Simulation summary

CuNi2Mn (100) (space group I4/mmm), 7.2 Å slab | DFT (r2SCAN) | computed band gap 0.00 eV
KMnF3 (space group P21/m), (100) surface, 8.8 Å film | HSEsol (remark: not the ground state) | computed band gap 3.66 eV
Rh8Ti (110) (space group I4/mmm), 5.7 Å slab | DFT (PBEsol) | computed band gap 0.00 eV
ZnAg2GeSe4 (space group C2) | hybrid DFT (HSE06) | computed band gap 1.31 eV